Simulation summary

When La<sub>4</sub>IrRh<sub>3</sub>Au<sub>2</sub> (Cm) is calculated with r²SCAN, the mean distance from Rh to its 7 nearest neighbours is 2.836 Å and the mean distance from Ir to its 7 nearest neighbours is 2.845 Å.